Simulation summary

atomic H adsorbed on Si-terminated CoSi2(111) precovered with 1.3 Co(Cp) per nm², supercell area of 1.49 nm² by rev-vdW-DF2 → d_min(H–Co), adsorbate H to surface Co 1.61 Å, d_min(H–Si), adsorbate H to surface Si 1.74 Å